Relaxed structures from a DFT study of Ce on Hf's site in HfZrO4 (P21)

They can include metastable forms and reference structures, such as a clean host or a free molecule. Learned potentials proposed many of the starting structures, and made any amorphous part.

A periodic cell (CeHf15O64Zr16, charge +1, net moment 1 μB), relaxed in HSE06:
96
Lattice="-0.0046 0 10.5321 10.0993 0 5.2652 -0.0023 10.1551 5.266" pbc="T T T"
O 2.24 0.766 2.109
Zr 1.172 2.579 2.494
O 2.883 3.278 3.372
O 0.218 1.268 3.901
O 5.203 1.292 3.851
O 0.183 6.336 3.851
O 0.189 3.814 4.051
O 2.865 5.82 4.544
O 7.904 0.739 4.565
O 2.813 0.753 4.555
Hf 3.922 2.638 5.108
Hf 6.229 0.001 5.435
Hf 1.181 5.085 5.434
O 2.2 3.282 5.968
O 7.243 3.277 5.961
O 2.232 8.233 6.05
O 4.827 1.272 6.433
O 4.86 6.342 6.467
O 9.875 1.313 6.553
O 4.875 3.817 6.665
O 2.175 0.733 7.14
O 7.2 0.708 7.19
O 2.151 5.749 7.211
O 7.227 5.797 7.181
Zr 1.186 2.564 7.719
Zr 6.255 2.552 7.726
Zr 6.235 7.601 7.727
Zr 1.185 7.586 7.771
Zr 3.893 0.022 8.038
Zr 3.969 10.12 8.019
Zr 8.918 0.011 8.064
Zr 3.864 5.091 8.065
Zr 8.926 5.085 8.054
O 7.942 3.25 8.595
O 2.883 3.275 8.608
O 2.88 8.346 8.625
O 7.877 8.335 8.615
O 0.125 1.302 9.06
O 5.27 1.289 9.092
O 0.167 6.332 9.125
O 5.225 6.364 9.121
O 0.19 3.811 9.318
O 5.256 3.834 9.304
O 0.164 8.875 9.333
O 5.224 8.905 9.324
O 7.93 0.735 9.823
O 2.952 0.812 9.791
O 2.853 5.818 9.824
O 7.905 5.801 9.811
Hf 3.905 2.59 10.355
Hf 8.921 2.552 10.363
Hf 3.856 7.616 10.362
Hf 8.891 7.583 10.369
Hf 6.236 0.004 10.667
Hf 1.168 5.074 10.697
Hf 6.221 5.091 10.7
Hf 1.044 10.125 10.756
O 7.235 3.277 11.234
O 7.223 8.351 11.232
O 2.192 3.259 11.252
O 2.181 8.373 11.258
O 4.872 1.274 11.71
O 9.908 6.334 11.737
O 4.854 6.352 11.738
O 9.862 1.27 11.756
O 4.872 3.818 11.94
O 9.92 3.803 11.931
O 4.854 8.887 11.941
O 9.899 8.847 11.977
O 7.226 5.81 12.442
O 7.183 0.711 12.455
O 2.172 5.813 12.452
Zr 6.232 2.549 12.987
Zr 1.167 7.615 12.996
Zr 6.231 7.628 12.988
Zr 8.864 0.008 13.332
Zr 3.864 5.09 13.315
Zr 8.914 5.072 13.315
O 7.918 3.263 13.868
O 7.906 8.345 13.873
O 2.79 8.436 13.95
O 5.222 6.363 14.372
O 0.095 8.837 14.539
O 5.253 3.842 14.575
O 5.221 8.902 14.563
O 7.901 5.812 15.073
Hf 8.925 2.541 15.622
Hf 3.895 7.594 15.605
Hf 8.894 7.599 15.613
Ce 1.233 10.114 15.921
Hf 6.239 5.087 15.963
O 7.228 8.348 16.494
O 9.907 6.359 17.003
O 9.923 3.834 17.201
O 4.877 8.88 17.182
O 9.885 8.887 17.208

A periodic cell (CeHf15O64Zr16, charge +2), relaxed in DD-RSH-CAM with forces of up to 0.35 eV/Å left:
96
Lattice="-0.0046 0 10.5321 10.0993 0 5.2652 -0.0023 10.1551 5.266" pbc="T T T"
O 2.235 0.747 1.906
Zr 1.175 2.519 2.471
O 2.85 3.273 3.355
O 0.178 1.231 3.821
O 5.213 1.259 3.817
O 0.173 6.3 3.892
O 0.176 3.778 4.055
O 2.872 0.72 4.532
O 2.863 5.819 4.516
Hf 3.873 2.509 5.082
Hf 6.242 0.024 5.407
Hf 1.218 5.023 5.414
O 2.226 3.269 5.976
O 7.271 3.296 5.971
O 2.205 8.206 6.067
O 4.878 1.267 6.447
O 4.885 6.352 6.433
O 9.883 1.254 6.473
O 4.904 3.804 6.688
O 2.19 0.751 7.146
O 7.255 0.753 7.133
O 7.255 5.856 7.128
O 2.218 5.751 7.188
Zr 6.092 7.526 7.617
Zr 1.208 2.538 7.703
Zr 6.252 2.519 7.723
Zr 1.221 7.542 7.817
Zr 3.861 0.021 8.02
Zr 8.936 5.063 8.042
Zr 3.849 5.015 8.064
Zr 3.886 10.145 8.06
O 2.86 3.273 8.627
O 7.91 3.283 8.602
O 2.899 8.362 8.648
O 8.418 8.334 8.772
O 0.128 1.254 9.003
O 5.239 1.25 9.071
O 0.154 6.299 9.14
O 5.197 6.309 9.077
O 0.167 3.772 9.331
O 5.228 3.782 9.34
O 5.347 8.845 9.252
O 0.16 8.838 9.369
O 7.827 5.778 9.726
O 2.901 0.811 9.761
O 7.875 0.769 9.79
O 2.837 5.831 9.813
Hf 8.907 2.533 10.332
Hf 3.891 7.588 10.349
Hf 3.877 2.53 10.367
Hf 1.181 5.031 10.69
Hf 6.194 5.028 10.678
Hf 8.746 7.306 10.682
Hf 1.199 10.109 10.678
O 2.215 3.282 11.258
O 7.274 3.34 11.27
O 2.226 8.328 11.271
O 7.218 8.438 11.264
O 4.885 1.256 11.701
O 9.925 1.256 11.672
O 4.913 6.325 11.722
O 10.019 6.234 11.808
O 9.938 3.763 11.947
O 4.839 8.871 11.931
O 4.895 3.798 11.959
O 9.901 8.757 12.058
O 7.45 6.045 12.258
O 7.212 0.789 12.377
O 2.192 5.812 12.431
Zr 1.166 7.527 12.946
Zr 6.224 2.533 12.992
Zr 6.203 7.639 12.993
Zr 8.896 0.132 13.163
Zr 3.858 5.034 13.317
Zr 8.938 5.03 13.341
Zr 8.904 10.134 13.335
O 7.88 3.31 13.881
O 7.828 8.403 13.963
O 2.616 8.497 14.018
O 5.206 6.332 14.324
O 5.215 3.795 14.587
O 5.153 8.866 14.557
O 7.857 0.781 14.982
O 7.854 5.85 15.017
Hf 8.903 2.5 15.617
Hf 3.838 7.58 15.583
Hf 8.891 7.594 15.633
Hf 6.245 5.027 15.939
Ce 1.22 10.051 15.924
Hf 6.201 10.144 15.916
O 7.296 8.425 16.66
O 9.909 6.327 16.992
O 9.942 3.794 17.221
O 4.829 8.86 17.154
O 9.967 8.893 17.236
O 9.73 8.729 19.785

A periodic cell (CeHf15O64Zr16), relaxed in DD-RSH-CAM:
96
Lattice="-0.0046 0 10.5321 10.0993 0 5.2652 -0.0023 10.1551 5.266" pbc="T T T"
O 2.243 0.789 1.955
Zr 1.182 2.544 2.48
O 2.857 3.296 3.365
O 0.184 1.26 3.837
O 5.226 1.276 3.834
O 0.16 6.322 3.828
O 0.17 3.799 4.077
O 7.891 0.747 4.54
O 2.842 5.837 4.537
O 2.863 0.753 4.569
Hf 3.871 2.534 5.098
Hf 1.179 5.067 5.431
O 2.206 3.288 5.981
O 7.264 3.296 5.981
O 2.231 8.237 6.055
O 4.873 6.338 6.449
O 4.883 1.27 6.456
O 9.883 1.299 6.505
O 4.889 3.803 6.699
O 7.235 0.728 7.173
O 2.191 0.751 7.189
O 2.164 5.763 7.201
O 7.24 5.821 7.171
Zr 1.189 2.545 7.721
Zr 6.252 2.535 7.729
Zr 6.218 7.609 7.729
Zr 1.18 7.577 7.765
Zr 3.894 0.018 8.042
Zr 3.859 5.069 8.06
Zr 8.913 5.065 8.051
Zr 3.881 10.153 8.086
O 2.861 3.296 8.624
O 7.918 3.274 8.612
O 2.84 8.373 8.648
O 7.851 8.36 8.624
O 0.099 1.296 9.028
O 5.267 1.283 9.091
O 0.146 6.332 9.106
O 5.203 6.355 9.097
O 0.167 3.806 9.343
O 5.233 3.827 9.334
O 0.165 8.878 9.349
O 5.207 8.891 9.347
O 7.905 0.748 9.807
O 2.952 0.832 9.772
O 2.832 5.842 9.809
O 7.883 5.821 9.799
Hf 8.92 2.523 10.363
Hf 3.899 2.574 10.367
Hf 3.86 7.607 10.367
Hf 8.883 7.571 10.363
Hf 6.226 -0.001 10.687
Hf 1.175 5.064 10.701
Hf 6.225 5.077 10.703
Hf 1.183 10.143 10.698
Hf 6.235 10.142 10.699
O 2.212 3.296 11.255
O 7.257 3.301 11.25
O 2.208 8.372 11.282
O 7.24 8.36 11.251
O 4.892 1.286 11.716
O 9.933 1.262 11.698
O 4.874 6.348 11.722
O 9.918 6.323 11.718
O 4.891 3.82 11.967
O 9.928 3.796 11.962
O 9.907 8.833 11.992
O 4.877 8.879 11.969
O 7.234 0.758 12.428
O 2.19 5.833 12.443
O 7.243 5.83 12.435
Zr 6.231 2.542 12.996
Zr 1.167 7.61 12.993
Zr 6.236 7.614 13
Zr 3.851 5.071 13.329
Zr 8.906 5.064 13.325
Zr 8.918 10.153 13.327
O 7.891 3.295 13.889
O 7.892 8.362 13.893
O 2.773 8.453 13.967
O 5.201 6.352 14.357
O 0.075 8.821 14.541
O 5.215 3.815 14.605
O 5.209 8.894 14.592
O 7.877 5.836 15.068
Hf 8.912 2.521 15.62
Hf 3.886 7.591 15.618
Hf 8.901 7.61 15.626
Ce 1.235 10.106 15.899
Hf 6.231 5.061 15.965
O 7.246 8.381 16.52
O 9.922 6.352 16.985
O 9.944 3.824 17.23
O 4.871 8.892 17.223
O 9.921 8.882 17.215
Zr 8.878 10.139 18.56

A periodic cell (CeHf15O64Zr16, charge -1, net moment 1 μB), relaxed in DD-RSH-CAM with forces of up to 0.13 eV/Å left:
96
Lattice="-0.0046 0 10.5321 10.0993 0 5.2652 -0.0023 10.1551 5.266" pbc="T T T"
O 2.284 0.849 2.008
Zr 1.181 2.543 2.479
Zr 3.879 0.009 2.822
O 2.858 3.307 3.376
O 5.228 1.283 3.836
O 0.169 6.303 3.834
O 0.204 1.259 3.85
O 0.169 3.793 4.081
O 7.882 0.743 4.544
O 2.855 5.813 4.543
O 2.883 0.748 4.602
Hf 3.873 2.537 5.1
Hf 1.182 5.061 5.435
O 2.2 3.272 5.976
O 7.268 3.297 5.975
O 2.242 8.106 6.078
O 4.868 6.334 6.45
O 4.883 1.273 6.463
O 9.828 1.341 6.56
O 4.889 3.803 6.697
O 2.179 0.739 7.2
O 7.225 0.711 7.173
O 2.14 5.71 7.225
O 7.235 5.816 7.175
Zr 1.188 2.542 7.723
Zr 6.263 2.535 7.722
Zr 6.203 7.614 7.727
Zr 1.175 7.573 7.75
Zr 8.936 0.003 8.046
Zr 3.904 0.037 8.056
Zr 3.854 5.069 8.062
Zr 8.915 5.065 8.052
O 2.865 3.307 8.619
O 7.927 3.268 8.607
O 7.811 8.364 8.63
O 2.831 8.385 8.657
O 0.041 1.328 8.983
O 5.34 1.291 9.091
O 0.141 6.332 9.112
O 5.199 6.362 9.099
O 5.241 3.837 9.331
O 0.167 8.881 9.338
O 5.2 8.893 9.35
O 0.172 3.81 9.35
O 3.049 0.879 9.726
O 7.928 0.736 9.812
O 2.834 5.849 9.814
O 7.883 5.816 9.798
Hf 8.926 2.517 10.364
Hf 3.909 2.58 10.361
Hf 3.854 7.617 10.368
Hf 8.884 7.572 10.364
Hf 6.23 0.008 10.677
Hf 1.173 5.074 10.705
Hf 6.228 5.084 10.706
Hf 1.185 10.146 10.692
Hf 6.232 10.137 10.7
O 7.261 3.304 11.245
O 7.226 8.349 11.245
O 2.222 3.313 11.252
O 2.198 8.367 11.284
O 4.911 1.298 11.713
O 9.939 1.259 11.685
O 4.87 6.349 11.72
O 9.909 6.299 11.715
O 4.905 3.829 11.975
O 9.925 3.784 11.966
O 9.861 8.789 12.004
O 4.872 8.877 11.965
O 7.235 0.762 12.421
O 2.187 5.838 12.45
O 7.244 5.831 12.438
Zr 6.235 2.544 12.996
Zr 1.15 7.622 12.995
Zr 6.233 7.62 12.998
Zr 3.848 5.07 13.33
Zr 8.908 5.061 13.328
O 7.885 3.306 13.889
O 7.879 8.361 13.899
O 2.773 8.45 13.969
O 5.205 6.349 14.354
O 0.027 8.777 14.478
O 5.22 3.815 14.608
O 5.21 8.898 14.586
O 7.876 5.838 15.072
Hf 8.92 2.512 15.624
Hf 3.879 7.583 15.616
Hf 8.9 7.621 15.617
Ce 1.255 10.107 15.867
Hf 6.232 5.062 15.964
O 7.24 8.379 16.519
O 9.915 6.365 16.99
O 9.955 3.849 17.229
O 4.863 8.902 17.218
O 9.908 8.89 17.187
Zr 8.873 10.131 18.551

A periodic cell (CeHf15O64Zr16, charge -2), relaxed in DD-RSH-CAM with forces of up to 0.11 eV/Å left:
96
Lattice="-0.0046 0 10.5321 10.0993 0 5.2652 -0.0023 10.1551 5.266" pbc="T T T"
O 2.265 0.804 1.924
Zr 1.183 2.53 2.475
Zr 3.892 0.014 2.795
O 2.855 3.286 3.377
O 0.186 1.245 3.827
O 5.224 1.285 3.83
O 0.162 6.305 3.843
O 0.166 3.78 4.114
O 2.871 0.747 4.544
O 7.854 0.729 4.539
O 2.847 5.799 4.561
Hf 3.878 2.526 5.11
Hf 1.199 5.036 5.476
O 2.222 3.244 6.011
O 7.263 3.288 5.994
O 2.174 8.095 6.05
O 4.911 1.314 6.464
O 9.901 1.285 6.494
O 4.884 6.378 6.46
O 4.897 3.84 6.708
O 2.186 0.673 7.124
O 7.238 0.727 7.188
O 2.157 5.758 7.22
O 7.24 5.804 7.187
Zr 6.242 2.541 7.724
Zr 6.241 7.61 7.736
Zr 1.319 2.437 7.82
Zr 1.171 7.567 7.759
Zr 8.914 5.046 8.076
Zr 3.881 5.156 8.054
O 7.922 3.256 8.618
O 2.865 3.503 8.629
O 7.862 8.345 8.628
O 2.856 8.382 8.615
O 0.012 1.277 8.989
O 0.157 6.301 9.113
O 5.228 6.389 9.131
O 5.235 1.299 9.157
O 5.257 3.855 9.334
O 0.177 8.864 9.321
O 5.213 8.915 9.341
O 0.165 3.77 9.407
O 2.631 1.269 9.45
O 7.893 0.727 9.802
O 7.89 5.822 9.812
O 2.841 5.896 9.83
Hf 3.89 2.643 10.335
Hf 8.927 2.493 10.388
Hf 3.863 7.65 10.381
Hf 8.914 7.582 10.379
Hf 6.16 0.008 10.676
Hf 1.185 5.071 10.701
Hf 6.237 5.099 10.727
Hf 1.187 10.131 10.684
Hf 6.203 10.15 10.719
O 2.166 8.338 11.243
O 7.239 8.359 11.243
O 7.267 3.302 11.252
O 2.242 3.357 11.294
O 9.929 1.227 11.683
O 4.843 1.33 11.721
O 9.9 6.286 11.734
O 4.873 6.37 11.732
O 9.973 3.746 12.029
O 4.903 3.853 11.975
O 9.905 8.811 11.972
O 4.854 8.898 11.951
O 7.2 0.764 12.414
O 2.176 5.832 12.455
O 7.248 5.794 12.453
Zr 6.219 2.558 12.998
Zr 1.12 7.6 12.979
Zr 6.234 7.614 12.983
Zr 8.929 5.016 13.329
Zr 8.932 10.133 13.305
Zr 3.827 5.088 13.364
Zr 3.853 10.109 13.478
O 7.879 3.278 13.896
O 7.946 8.314 13.852
O 2.751 8.382 13.916
O 5.201 6.341 14.365
O 0.065 8.812 14.511
O 5.375 8.828 14.502
O 5.215 3.812 14.616
O 7.88 5.818 15.083
Hf 8.909 2.475 15.63
Hf 8.894 7.605 15.603
Hf 3.89 7.696 15.613
Ce 1.4 10.044 15.836
Hf 6.216 5.079 15.967
O 7.257 8.37 16.512
O 9.906 6.337 16.989
O 4.93 8.896 17.246
O 9.894 8.87 17.183
O 9.957 3.816 17.266
Zr 8.853 10.132 18.538

A periodic cell (CeHf15O64Zr16, charge -2), relaxed in DD-RSH-CAM:
96
Lattice="-0.0046 0 10.5321 10.0993 0 5.2652 -0.0023 10.1551 5.266" pbc="T T T"
O 2.285 0.857 1.98
Zr 1.179 2.542 2.487
Zr 3.882 0.022 2.813
O 2.853 3.302 3.393
O 0.197 1.246 3.843
O 5.227 1.286 3.828
O 0.17 6.292 3.838
O 0.168 3.777 4.118
O 7.859 0.728 4.543
O 2.882 0.747 4.572
O 2.861 5.794 4.563
Hf 3.881 2.529 5.112
Hf 1.199 5.029 5.475
O 2.225 3.241 6.019
O 7.264 3.29 5.996
O 2.226 8.085 6.07
O 4.907 1.305 6.465
O 9.842 1.326 6.549
O 4.888 6.365 6.452
O 4.898 3.83 6.711
O 2.17 0.673 7.125
O 7.221 0.708 7.192
O 2.157 5.75 7.22
O 7.239 5.81 7.186
Zr 6.248 2.531 7.73
Zr 1.176 7.572 7.747
Zr 6.226 7.623 7.723
Zr 1.32 2.435 7.818
Zr 8.914 5.05 8.069
Zr 3.879 5.147 8.057
O 7.926 3.255 8.617
O 2.849 3.514 8.638
O 7.832 8.35 8.626
O 2.847 8.394 8.636
O 5.262 1.289 9.145
O 0.155 6.307 9.108
O 5.229 6.389 9.12
O 5.258 3.851 9.33
O 0.173 8.864 9.319
O 5.213 8.911 9.332
O 2.706 1.258 9.436
O 0.161 3.783 9.411
O 7.905 0.728 9.804
O 7.891 5.813 9.811
O 2.844 5.9 9.831
Hf 3.891 2.638 10.331
Hf 8.935 2.495 10.391
Hf 3.864 7.646 10.378
Hf 8.907 7.573 10.366
Hf 6.187 0.008 10.668
Hf 1.188 5.076 10.701
Hf 6.24 5.092 10.724
Hf 1.181 10.135 10.678
Hf 6.21 10.143 10.712
O 7.233 8.347 11.237
O 7.271 3.299 11.254
O 2.245 3.359 11.294
O 2.176 8.343 11.262
O 9.922 1.223 11.683
O 4.846 1.311 11.698
O 9.907 6.279 11.721
O 4.879 6.361 11.727
O 4.862 8.884 11.942
O 9.973 3.746 12.027
O 4.909 3.845 11.98
O 9.868 8.787 11.981
O 7.199 0.757 12.416
O 7.256 5.799 12.448
O 2.186 5.841 12.461
Zr 6.225 2.552 12.995
Zr 1.121 7.606 12.98
Zr 6.238 7.612 12.984
Zr 8.936 5.018 13.328
Zr 8.932 10.141 13.308
Zr 3.833 5.074 13.351
Zr 3.868 10.125 13.416
O 7.871 3.287 13.898
O 7.926 8.324 13.867
O 2.769 8.404 13.946
O 10.094 1.307 14.24
O 5.205 6.329 14.357
O 0.039 8.778 14.468
O 5.344 8.826 14.519
O 5.221 3.805 14.616
O 7.884 5.819 15.083
Hf 8.908 2.486 15.63
Hf 3.894 7.628 15.604
Hf 8.895 7.608 15.603
Ce 1.311 10.084 15.851
Hf 6.228 5.067 15.965
O 7.249 8.374 16.513
O 9.914 6.349 16.986
O 4.887 8.907 17.214
O 9.892 8.871 17.172
O 9.964 3.84 17.265
Zr 8.86 10.128 18.535

A periodic cell (CeHf15O64Zr16, charge -3, net moment 1 μB), relaxed in DD-RSH-CAM with forces of up to 0.12 eV/Å left:
96
Lattice="-0.0046 0 10.5321 10.0993 0 5.2652 -0.0023 10.1551 5.266" pbc="T T T"
O 2.278 0.855 1.987
Zr 1.18 2.535 2.483
Zr 3.889 0.019 2.796
O 2.852 3.297 3.393
O 0.195 1.241 3.842
O 5.227 1.285 3.826
O 0.173 6.287 3.834
O 0.165 3.768 4.118
O 7.853 0.728 4.537
O 2.888 0.742 4.57
O 2.855 5.785 4.56
Hf 3.89 2.522 5.109
Hf 1.208 5.02 5.473
O 2.23 3.223 6.018
O 7.269 3.29 5.986
O 2.221 8.054 6.075
O 4.923 1.319 6.454
O 9.849 1.319 6.548
O 4.897 6.371 6.454
O 4.898 3.835 6.708
O 2.167 0.641 7.129
O 7.228 0.711 7.184
O 2.155 5.738 7.219
O 7.249 5.795 7.181
Zr 6.248 2.53 7.72
Zr 1.179 7.564 7.738
Zr 6.247 7.612 7.726
Zr 1.344 2.412 7.824
Zr 8.919 5.041 8.068
Zr 3.884 5.161 8.053
O 7.925 3.253 8.613
O 2.847 3.546 8.637
O 7.849 8.348 8.625
O 2.857 8.394 8.626
O 5.266 1.307 9.149
O 0.16 6.297 9.104
O 5.237 6.392 9.125
O 5.258 3.854 9.328
O 0.183 8.864 9.314
O 5.221 8.913 9.335
O 2.653 1.33 9.385
O 0.163 3.774 9.416
O 7.892 0.72 9.793
O 7.892 5.816 9.803
O 2.848 5.913 9.828
Hf 3.89 2.636 10.323
Hf 8.925 2.474 10.387
Hf 8.92 7.579 10.364
Hf 3.871 7.658 10.377
Hf 1.196 5.072 10.691
Hf 6.241 5.092 10.722
Hf 1.191 10.126 10.678
Hf 6.204 10.145 10.714
O 7.271 3.3 11.246
O 2.168 8.329 11.241
O 7.246 8.354 11.228
O 2.253 3.361 11.294
O 9.929 1.215 11.675
O 4.84 1.342 11.725
O 9.912 6.272 11.713
O 4.881 6.362 11.722
O 4.865 8.886 11.934
O 9.974 3.737 12.026
O 4.917 3.856 11.981
O 9.882 8.782 11.97
O 7.198 0.761 12.406
O 7.269 5.79 12.437
O 2.183 5.828 12.451
Zr 6.226 2.551 12.991
Zr 1.123 7.596 12.969
Zr 6.246 7.604 12.966
Zr 8.946 5.006 13.325
Zr 8.935 10.133 13.305
Zr 3.831 5.082 13.364
Zr 3.865 10.09 13.499
O 7.964 8.3 13.841
O 7.876 3.286 13.894
O 2.777 8.337 13.901
O 10.087 1.301 14.231
O 5.214 6.321 14.353
O 0.048 8.778 14.465
O 5.435 8.792 14.468
O 5.222 3.801 14.617
O 7.885 5.815 15.077
Hf 8.916 2.469 15.631
Hf 8.896 7.607 15.592
Hf 3.912 7.696 15.596
Ce 1.377 10.062 15.832
Hf 6.119 10.152 15.926
Hf 6.223 5.074 15.958
O 7.263 8.364 16.507
O 9.913 6.338 16.977
O 9.894 8.867 17.165
O 9.969 3.835 17.262
O 4.938 8.895 17.253
Zr 8.859 10.128 18.527

A periodic cell (CeHf15O64Zr16, charge +1, net moment 1 μB), relaxed in DD-RSH-CAM with forces of up to 0.13 eV/Å left:
96
Lattice="-0.0046 0 10.5321 10.0993 0 5.2652 -0.0023 10.1551 5.266" pbc="T T T"
O 2.261 0.786 2.078
Zr 1.183 2.562 2.493
O 2.867 3.292 3.393
O 5.178 1.289 3.825
O 0.165 6.324 3.83
O 0.214 1.252 3.885
O 0.176 3.8 4.066
O 7.881 0.76 4.548
O 2.846 5.839 4.527
O 2.804 0.768 4.56
Hf 3.929 2.639 5.119
Hf 1.187 5.068 5.43
O 2.223 3.3 5.987
O 7.261 3.299 5.978
O 2.252 8.264 6.064
O 4.843 1.266 6.417
O 4.879 6.335 6.446
O 9.897 1.302 6.528
O 4.894 3.81 6.685
O 2.188 0.751 7.129
O 7.226 0.73 7.173
O 2.173 5.774 7.191
O 7.252 5.822 7.164
Zr 1.193 2.546 7.723
Zr 6.263 2.536 7.729
Zr 6.241 7.589 7.729
Zr 1.192 7.575 7.771
Zr 3.882 0.011 8.037
Zr 3.956 10.107 8.005
Zr 3.858 5.079 8.063
Zr 8.923 5.069 8.051
O 2.861 3.3 8.624
O 7.923 3.27 8.611
O 2.854 8.373 8.642
O 7.851 8.36 8.634
O 0.111 1.291 9.048
O 5.256 1.28 9.068
O 0.15 6.322 9.099
O 5.205 6.359 9.097
O 0.172 3.801 9.337
O 5.238 3.827 9.323
O 5.199 8.903 9.341
O 0.142 8.863 9.357
O 2.932 0.835 9.771
O 7.917 0.755 9.804
O 2.833 5.842 9.805
O 7.885 5.819 9.791
Hf 8.92 2.538 10.365
Hf 3.9 2.576 10.358
Hf 3.847 7.608 10.364
Hf 8.882 7.567 10.374
Hf 1.173 5.062 10.693
Hf 6.226 5.077 10.699
Hf 6.227 10.142 10.699
Hf 1.037 10.103 10.767
O 7.256 3.297 11.25
O 7.238 8.371 11.248
O 2.212 3.286 11.268
O 2.194 8.392 11.278
O 4.894 1.264 11.686
O 9.873 1.259 11.744
O 4.871 6.345 11.716
O 9.928 6.323 11.715
O 4.889 3.809 11.962
O 9.941 3.792 11.953
O 9.916 8.835 12.003
O 4.869 8.881 11.964
O 7.206 0.734 12.438
O 2.194 5.836 12.436
O 7.249 5.835 12.424
Zr 6.237 2.534 12.988
Zr 1.171 7.598 13.004
Zr 6.233 7.616 12.989
Zr 3.858 5.077 13.31
Zr 8.91 5.058 13.309
Zr 8.916 10.15 13.329
O 7.897 3.285 13.882
O 7.881 8.37 13.89
O 2.763 8.459 13.968
O 5.202 6.357 14.348
O 5.239 3.841 14.595
O 0.076 8.827 14.562
O 5.2 8.895 14.583
O 7.883 5.831 15.051
Hf 8.917 2.53 15.623
Hf 3.888 7.582 15.607
Hf 8.886 7.582 15.614
Ce 1.234 10.107 15.915
Hf 6.243 10.144 15.927
Hf 6.249 5.079 15.961
O 7.25 8.368 16.511
O 9.926 6.352 16.984
O 9.943 3.827 17.222
O 4.898 8.872 17.202
O 9.899 8.878 17.236
Zr 8.853 10.15 18.6

A periodic cell (CeHf15O64Zr16, charge -2, net moment 2 μB), relaxed in HSE06:
96
Lattice="-0.0046 0 10.5321 10.0993 0 5.2652 -0.0023 10.1551 5.266" pbc="T T T"
O 2.253 0.829 2.009
Zr 1.175 2.556 2.483
Zr 3.886 0.03 2.817
O 2.873 3.282 3.378
O 0.209 1.257 3.864
O 5.241 1.293 3.852
O 0.19 6.304 3.86
O 0.183 3.789 4.097
O 2.901 0.726 4.593
O 7.875 0.712 4.558
O 2.877 5.781 4.576
Hf 3.886 2.542 5.113
Hf 6.207 0.001 5.448
Hf 1.195 5.045 5.473
O 2.204 3.225 6
O 7.243 3.272 5.979
O 2.211 8.086 6.049
O 4.884 1.305 6.489
O 4.873 6.373 6.468
O 9.825 1.328 6.562
O 4.877 3.836 6.688
O 2.151 0.651 7.143
O 7.199 0.686 7.206
O 2.143 5.74 7.229
O 7.22 5.785 7.2
Zr 6.241 2.545 7.729
Zr 1.17 7.583 7.742
Zr 6.222 7.634 7.723
Zr 1.31 2.447 7.813
Zr 8.933 -0.001 8.05
Zr 8.918 5.063 8.072
Zr 3.884 5.16 8.06
O 7.944 3.234 8.604
O 2.87 3.494 8.616
O 7.859 8.324 8.611
O 2.868 8.367 8.621
O 0.004 1.315 8.994
O 0.171 6.316 9.129
O 5.247 6.393 9.143
O 5.28 1.3 9.163
O 5.274 3.861 9.309
O 0.188 8.873 9.302
O 5.235 8.914 9.313
O 0.18 3.79 9.386
O 2.731 1.234 9.454
O 7.919 0.709 9.823
O 7.911 5.796 9.827
O 2.864 5.875 9.846
Hf 3.895 2.648 10.324
Hf 8.94 2.51 10.388
Hf 8.917 7.591 10.359
Hf 3.87 7.654 10.373
Hf 6.18 0.018 10.675
Hf 1.182 5.085 10.705
Hf 6.235 5.103 10.723
Hf 1.175 10.147 10.681
O 7.251 3.279 11.237
O 2.161 8.324 11.243
O 7.219 8.33 11.219
O 2.226 3.339 11.28
O 9.905 1.232 11.702
O 4.82 1.314 11.716
O 9.893 6.291 11.738
O 4.86 6.364 11.747
O 4.846 8.891 11.918
O 4.892 3.85 11.959
O 9.956 3.752 12.003
O 9.853 8.801 11.964
O 7.176 0.733 12.433
O 2.168 5.817 12.474
O 7.237 5.777 12.462
Zr 6.218 2.563 12.992
Zr 1.125 7.621 12.977
Zr 6.237 7.622 12.976
Zr 8.939 5.031 13.331
Zr 3.841 5.086 13.353
Zr 3.878 10.133 13.42
O 7.889 3.266 13.884
O 7.945 8.298 13.857
O 2.8 8.386 13.926
O 5.223 6.34 14.378
O 0.061 8.797 14.452
O 5.361 8.844 14.504
O 5.238 3.814 14.598
O 7.902 5.798 15.097
Hf 8.912 2.501 15.628
Hf 3.903 7.648 15.6
Hf 8.901 7.616 15.602
Ce 1.304 10.101 15.869
Hf 6.222 5.08 15.968
O 7.231 8.351 16.499
O 9.898 6.353 17.006
O 9.877 8.878 17.15
O 9.941 3.84 17.237
O 4.872 8.911 17.2
Zr 8.867 10.141 18.542
